Computed values

Crystal  Space group  System  Theory  Remark  Result
HfAg  No. 11  using the HfPd cell parameters  HSE06  -  D(E) averaged from about 0.2 eV below to about 0.2 eV above EF 0.641 states/eV per atom; average Fermi velocity 3.478 10⁵ m/s
RuNiZn2  No. 123  -  PBEsol  without LO-TO splitting  highest optical phonon frequency at Γ 250 cm-1
Cs2RbAlF6  No. 148  using the Cs2RbRhF6 cell parameters  HSE06+BSE  -  electron–hole binding energy of the lowest direct excitonic state 1.496 eV; index of refraction n at a wavelength of 589 nm accounting for electron-hole attraction 1.507
HfCuAg  I4mm  on the lattice of HfAuAg  r²SCAN  -  basal-plane ρλ 19.17 10⁻¹⁶ Ω m²; ρ0λ along c 41.85 10⁻¹⁶ Ω m²
Mn2Ga2Ge  P-3m1  -  PBEsol+SOC  -  D(E) averaged from about 0.2 eV below to about 0.2 eV above EF 0.599 states/eV per atom; largest single-site spin moment (m_max) 2.163 μB; largest magnitude of the atomic orbital moment μL 0.032 μB
Li6Au2IBr3  C2  -  HSE06  -  conduction-band effective mass 0.48 m_e
SnPb3SSe3  R3m  -  r²SCAN  -  calculated direct gap Eg,dir 0.381 eV
Mn2AlGe  No. 107  uniaxial strain ε = +1% along [110]  optPBE-vdW  doubtful: the average over energy may be far from the value at the Fermi level itself, and can even change the other way  D(E) averaged from about 0.2 eV below to about 0.2 eV above EF 0.703 states/eV per atom